KNa2BN2 in I4/mmm by DFT (r2SCAN) => average Bader volume of K 20.5 Å³, average Bader volume of Na 9.0 Å³, average Bader volume of B 3.4 Å³, average Bader volume of N 24.5 Å³